Ge35Se21Te44 glass by r2SCAN+rVV10 (remark: a learned potential made the glass; its conductivities tend to be high) -> Cahill-Pohl minimum thermal conductivity at 300 K 0.27 W/(m K), Cahill-Pohl minimum thermal conductivity at high temperature 0.27 W/(m K), longitudinal speed of sound 2.32 km/s, transverse speed of sound 1.29 km/s
Al0.71Hf0.29O1.645 glass by r2SCAN+rVV10 (remark: a learned potential made the glass) -> Cahill-Pohl minimum thermal conductivity at 300 K 1.2 W/(m K), Cahill-Pohl minimum thermal conductivity at high temperature 1.4 W/(m K), longitudinal speed of sound 6.06 km/s, transverse speed of sound 3.23 km/s
Te0.5Si0.3Se0.2 glass by r2SCAN+rVV10 (remark: a learned potential made the glass; its conductivities tend to be high) -> Cahill-Pohl minimum thermal conductivity at 300 K 0.24 W/(m K), Cahill-Pohl minimum thermal conductivity at high temperature 0.24 W/(m K), longitudinal speed of sound 2.22 km/s, transverse speed of sound 1.22 km/s
Ge17S50Sb33 glass by r2SCAN+rVV10 (remark: a learned potential made the glass; its conductivities tend to be high) -> Cahill-Pohl minimum thermal conductivity at 300 K 0.34 W/(m K), Cahill-Pohl minimum thermal conductivity at high temperature 0.35 W/(m K), longitudinal speed of sound 2.67 km/s, transverse speed of sound 1.52 km/s
Zr0.67Ta0.33O2.165 glass by r2SCAN+rVV10 (remark: a learned potential made the glass) -> Cahill-Pohl minimum thermal conductivity at 300 K 0.97 W/(m K), Cahill-Pohl minimum thermal conductivity at high temperature 1.1 W/(m K), longitudinal speed of sound 5.25 km/s, transverse speed of sound 2.73 km/s
Zr0.62Hf0.38OxNy glass (N/(N+O) = 0.38) by r2SCAN+rVV10 (remark: a learned potential made the glass) -> Cahill-Pohl minimum thermal conductivity at 300 K 0.99 W/(m K), Cahill-Pohl minimum thermal conductivity at high temperature 1.1 W/(m K), longitudinal speed of sound 5.50 km/s, transverse speed of sound 2.85 km/s
Si0.6C0.27N0.13 glass (2.200 g/cm3) by r2SCAN+rVV10 (remark: a learned potential made the glass) -> Cahill-Pohl minimum thermal conductivity at 300 K 1.2 W/(m K), Cahill-Pohl minimum thermal conductivity at high temperature 1.5 W/(m K), longitudinal speed of sound 7.95 km/s, transverse speed of sound 5.02 km/s
As22Ge40Se38 glass by r2SCAN+rVV10 (remark: a learned potential made the glass; its conductivities tend to be high) -> Cahill-Pohl minimum thermal conductivity at 300 K 0.39 W/(m K), Cahill-Pohl minimum thermal conductivity at high temperature 0.40 W/(m K), longitudinal speed of sound 2.98 km/s, transverse speed of sound 1.65 km/s
Ge18Sb19Se45Te18 glass by r2SCAN+rVV10 (remark: a learned potential made the glass; its conductivities tend to be high) -> Cahill-Pohl minimum thermal conductivity at 300 K 0.25 W/(m K), Cahill-Pohl minimum thermal conductivity at high temperature 0.26 W/(m K), longitudinal speed of sound 2.20 km/s, transverse speed of sound 1.20 km/s
Si0.6Al0.32Zr0.08OxNy glass (N/(N+O) = 0.51) by r2SCAN+rVV10 (remark: a learned potential made the glass) -> Cahill-Pohl minimum thermal conductivity at 300 K 1.4 W/(m K), Cahill-Pohl minimum thermal conductivity at high temperature 1.9 W/(m K), longitudinal speed of sound 8.33 km/s, transverse speed of sound 4.69 km/s
Ta0.71Si0.24Al0.05O2.33 glass by r2SCAN+rVV10 (remark: a learned potential made the glass) -> Cahill-Pohl minimum thermal conductivity at 300 K 0.74 W/(m K), Cahill-Pohl minimum thermal conductivity at high temperature 0.79 W/(m K), longitudinal speed of sound 3.92 km/s, transverse speed of sound 2.28 km/s
Si0.84Sr0.16O1.84 glass by r2SCAN+rVV10 (remark: a learned potential made the glass) -> Cahill-Pohl minimum thermal conductivity at 300 K 0.93 W/(m K), Cahill-Pohl minimum thermal conductivity at high temperature 1.0 W/(m K), longitudinal speed of sound 5.04 km/s, transverse speed of sound 3.08 km/s
Ge6Se11Te83 glass by r2SCAN+rVV10 (remark: a learned potential made the glass; its conductivities tend to be high) -> Cahill-Pohl minimum thermal conductivity at 300 K 0.23 W/(m K), Cahill-Pohl minimum thermal conductivity at high temperature 0.23 W/(m K), longitudinal speed of sound 2.18 km/s, transverse speed of sound 1.17 km/s
As36Ga28S36 glass by r2SCAN+rVV10 (remark: a learned potential made the glass; its conductivities tend to be high) -> Cahill-Pohl minimum thermal conductivity at 300 K 0.50 W/(m K), Cahill-Pohl minimum thermal conductivity at high temperature 0.52 W/(m K), longitudinal speed of sound 3.59 km/s, transverse speed of sound 2.03 km/s
Ta0.54Al0.29Ti0.17O2.125 glass by r2SCAN+rVV10 (remark: a learned potential made the glass) -> Cahill-Pohl minimum thermal conductivity at 300 K 0.92 W/(m K), Cahill-Pohl minimum thermal conductivity at high temperature 1.0 W/(m K), longitudinal speed of sound 4.73 km/s, transverse speed of sound 2.66 km/s
Zr0.63Si0.31Hf0.06O2 glass by r2SCAN+rVV10 (remark: a learned potential made the glass) -> Cahill-Pohl minimum thermal conductivity at 300 K 0.99 W/(m K), Cahill-Pohl minimum thermal conductivity at high temperature 1.1 W/(m K), longitudinal speed of sound 5.34 km/s, transverse speed of sound 2.92 km/s